Simulation summary

compound & system & method & zero-phonon line for electron capture in charge state +1 [eV] & E$_{rel}$ (e⁻ capture at q = +1) [eV] & ⟨ħω⟩ (e⁻ capture, initial q = +1) [meV] & HR factor S, lower limit (e⁻ capture, charge state +1) & classical ΔE$_{b}$ for nonradiative electron capture at charge +1 [eV] & full width at half maximum of the emission band at 300 K for electron capture at charge +1 [eV] \\
\hline
wurtzite cadmium selenide & point defect Ir$_{Cd}$ & r²SCAN+rVV10 with HSE06 band edges & 0.81 & 0.28 & 20 & 14.2 & 0.25 & 0.29 \\